Compound, Theory, Remark, Energy of substitutional Mo above the most favourable Mo configuration there [eV], ΔE(Mo_Ir–V_Ir) vs. the lowest-energy Mo configuration there [eV]
diffusion of molybdenum in bulk iridium, RPBE, the same calculation in r2SCAN missed its lab check, 0.00, 1.51